Calculated properties

Calculations on CsInSe2 [I-4m2] with r2SCAN+rVV10 yield a density of 5.19 g/cm³ and a cohesive energy of 3.32 eV/atom.
With r2SCAN+rVV10, we obtain for PbPtI6 [C2/c] a density of 6.19 g/cm³, an energy above competing phases of 75 meV/atom and a cohesive energy of 2.55 eV/atom.